First-principles data

the gas-phase reaction ZrCl2 → ZrCl + Cl was studied in PBE0-D3(BJ) (remark: a ground state's spin is unsure), where its Zr-L bond length in the reactant (L = leaving ligand, bound through Cl) equals 2.345 Å, its total Wiberg-Mayer bond order to the dissociating ligand equals 0.99, its relaxed force constant of the breaking bond equals 213 N/m, its atoms-in-molecules (AIM) charge on the leaving ligand in the reactant equals -0.69 e and its De to unrelaxed fragments equals 514 kJ/mol.
Within PBE0-D3(BJ), the gas-phase reaction Zr(SiH3)Cl3 → Zr(SiH3)Cl2 + Cl is found to have a Zr-L bond length in the reactant (L = leaving ligand, bound through Cl) of 2.315 Å, a total Wiberg-Mayer bond order to the dissociating ligand of 1.07, a relaxed force constant of the breaking bond of 245 N/m, an atoms-in-molecules (AIM) charge on the leaving ligand in the reactant of -0.60 e and a De to unrelaxed fragments of 515 kJ/mol.
the gas-phase reaction ZrCl3(OMe) → ZrCl2(OMe) + Cl was studied in PBE0-D3(BJ), where its Zr-L bond length in the reactant (L = leaving ligand, bound through Cl) equals 2.343 Å, its total Wiberg-Mayer bond order to the dissociating ligand equals 0.98, its relaxed force constant of the breaking bond equals 230 N/m, its atoms-in-molecules (AIM) charge on the leaving ligand in the reactant equals -0.63 e and its De to unrelaxed fragments equals 514 kJ/mol.